First-principles data

| formula | case | theory | remark | total electron-impact ionization cross section at 12 eV [Å²] | total electron-impact ionization cross section at 15 eV [Å²] | total electron-impact ionization cross section at 20 eV [Å²] | total electron-impact ionization cross section at 30 eV [Å²] | total electron-impact ionization cross section at 50 eV [Å²] | total electron-impact ionization cross section at 70 eV [Å²] |
|---|---|---|---|---|---|---|---|---|---|
| gaseous Bi(OH)3 | name: trihydroxobismuth | binary-encounter-Bethe (BEB) theory on G0W0 levels//ωB97X-D3(BJ) | not checked against measurements | 0.205 | 1.34 | 3.50 | 6.67 | 9.55 | 10.4 |
| gaseous ScCl3(py) | name: trichloro(pyridine)scandium | binary-encounter-Bethe (BEB) theory on G0W0 levels//ωB97X-D3(BJ) | not checked against measurements | 0.668 | 4.34 | 10.3 | 18.7 | 25.3 | 26.5 |
| gaseous GaFI2 | name: fluorodiiodogallium | binary-encounter-Bethe (BEB) theory on G0W0 levels//ωB97X-D3(BJ) | not checked against measurements | 0.981 | 3.28 | 6.64 | 10.7 | 13.5 | 13.8 |